With DFT-r2SCAN, we obtain for monoclinic FrLiCdO2 (francium lithium cadmium oxide) (C2/m) a cadmium 4d occupation number per atom of 10, a DOS-weighted average of E − E_VBM over occupied Cd 4d states of -6.77 eV, an oxygen 2p occupation number per atom of 5.4 and a DOS-weighted average of E − E_VBM over occupied O 2p states of -1.22 eV.

With DFT-r2SCAN, we obtain for PrCu2Ge2 (I4/mmm) an absorption cross section per unit volume of a small sphere in water from 400 to 700 nm of 16 μm²/μm³ and an absorption cross section per unit volume of a small sphere in water from 700 to 1350 nm of 6.2 μm²/μm³.

Calculations on orthorhombic Li2CaCdSb2 (lithium calcium cadmium antimonide) (Pmc2_1) with DFT-r2SCAN yield a CBM effective mass of 0.66 m₀.

With DFT-r2SCAN, we obtain for orthorhombic Sr3Ni2Cu4P6 (strontium nickel copper phosphide) (Immm) a magnitude of e²qQ/h at the Cu site of 9.85 MHz and a highest nuclear quadrupole resonance frequency of copper of 5.02 MHz.

Calculations on monoclinic Sr2PdSnO6 (strontium palladium tin oxide) (P2_1/c) with r2SCAN shifted to the HSE06 gap yield a RI (long-wavelength limit) of 2.48, an ε_inf of 6.16, a refractive index at a wavelength of 589 nm of 2.82, an optical anisotropy Δn in the long-wavelength limit of 0.026, an optical anisotropy Δn (589 nm) of 0.036 and an E_onset (direct absorption, α = 1/μm) of 2.37 eV.

With r2SCAN+rVV10 shifted to the HSE06 gap, we obtain for orthorhombic C6H4Cl2N2Ni (Pnma) an E_onset (direct absorption, α = 1/μm) of 4.12 eV, a calculated absorption onset energy minus bandgap of 0.55 eV, an E_onset (direct absorption, α = 10/μm) of 4.72 eV, an α_dir(589 nm) of 0.00 per μm and an ideal solar cell efficiency for a 0.5 μm thick absorber with direct absorption only of 0.0 %.

Calculations on MgInVO4 (P41) with r2SCAN+U yield a band-gap shift per unit pressure of -7.4 meV/GPa, a calculated volumetric deformation potential of the energy gap of 1.18 eV, a calculated logarithmic volume derivative of the minimum direct bandgap of 1.02 eV, a volume scaling exponent of the magnetic moment of 0.10 and a hydrostatic bulk modulus of 160 GPa.

With DFT-r2SCAN, we obtain for tetragonal intermetallic CaCo4Sn6 (I-42m) a DOS at EF with SOC of 0.41 per eV per atom.

With r2SCAN+rVV10, we obtain for monoclinic C14H18Cl2N2 (C2) a hole eff. mass (c direction) of 1.8 m₀, an effective mass of holes normal to the (100) plane of 39 m₀ and a b-axis hole mass mh,b of 47 m₀.

Calculations on tetragonal SnGeVO6 (P4_2nm) with r2SCAN+U yield an energy offset ΔE to the next same-spin valence band of 0.26 eV.

With DFT-r2SCAN, we obtain for 119Sn Mössbauer spectroscopy of triclinic intermetallic Pd2PtSn8 (P-1) a mean IS (vs. CaSnO3 or SnO2) of 2.34 mm/s.

Calculations on monoclinic Ni2(SeO3)(SeO4) (Cm) with r2SCAN+U+rVV10 shifted to the HSE06 gap yield an E_onset (direct absorption, α = 1/μm) of 4.98 eV, a calculated absorption onset energy minus bandgap of 0.05 eV, an E_onset (direct absorption, α = 10/μm) of 5.16 eV, an α_dir(589 nm) of 0.00 per μm and an ideal solar cell efficiency for a 0.5 μm thick absorber with direct absorption only of 0.0 %.